Calculated properties

Calculations on the reaction AlH(CH3)2* + NiCl2* → AlH(CH3)2Cl* + NiCl* on Al-terminated Ni2Al3(10-11) with r2SCAN+rVV10//rev-vdW-DF2 (remark: the same calculation in rev-vdW-DF2 missed its lab check) yield an activation barrier from the separately adsorbed reactants of 0.34 eV. With rev-vdW-DF2, we obtain for the reaction HfNI* + H* → HfN* + HI* on Hf/N-terminated HfN(100) (remark: this method missed its lab check; freeing the products takes more than this barrier; the path's real top is probably higher; only an estimate, as no saddle converged; a reactant or product has no intact minimum) an activation barrier from the separately adsorbed reactants of 2.53 eV. With rev-vdW-DF2, we obtain for the reaction AlH(CH3)2Cl* + NiCl* → AlH(CH3)Cl* + Ni(CH3)Cl* on the Al-terminated NiAl(100) surface (remark: this method missed its lab check; a bond is so stretched that an adsorbate may be little more than its pieces) an activation barrier from the separately adsorbed reactants of 0.53 eV. Calculations on the reaction Mo(NH2)Br3* + H* → Mo(NH2)Br2* + HBr* on Mo/N-terminated β-Mo2N(001) with optB88-vdW//rev-vdW-DF2 (remark: the same calculation in rev-vdW-DF2 missed its lab check; the path's real top is probably higher; only an estimate, as no saddle converged) yield an activation barrier from the separately adsorbed reactants of 2.41 eV. Calculations on the reaction Ru(MeCp)2* + O* → Ru(MeCp)* + cyclo[C(CH3)(O)CHCHCHCH]* on Ru(0001) precovered with 7.5 O per nm² (slab cell with a surface area of 1.59 nm²) with RPBE//rev-vdW-DF2 (remark: only an estimate, as no saddle converged) yield an activation barrier from the separately adsorbed reactants of 2.57 eV. With optB88-vdW//rev-vdW-DF2, we obtain for the reaction SiH4* + Cl* → SiH3* + HCl* on Rh(211) precovered with 5.6 Cl per nm² (slab cell with a surface area of 1.07 nm²) (remark: the same calculation in rev-vdW-DF2 missed its lab check on clean surfaces' barriers; an adsorbed state may be short-lived; only a state on top of the layer, and a chemisorbed one may have been missed; it may split as it lands; only an estimate, as no saddle converged) an activation barrier from the separately adsorbed reactants of 0.48 eV. Calculations on the reaction (CH3)3CNH2* + O* → CH3C(CH2)(CH3)NH2* + OH* on Mo(110) precovered with 10.7 O per nm² (1.12 nm² cell) with rev-vdW-DF2 (remark: this method missed its lab check on clean surfaces' barriers; the layer has a lower arrangement that the search missed; the layer rearranges into a higher form than its reference, and a lower one may exist) yield an activation barrier from the separately adsorbed reactants of 1.55 eV and an energy of the transition state less that on the clean surface, both relative to the gas of 0.48 eV. Calculations on the reaction ZrI* + H* → Zr* + HI* on Si-terminated ZrSi2(021) (axes c < a < b) with r2SCAN+rVV10//rev-vdW-DF2 (remark: the same calculation in rev-vdW-DF2 missed its lab check; the path's real top is probably higher; probably too high; only an estimate, as no saddle converged) yield an activation barrier from the separately adsorbed reactants of 2.80 eV.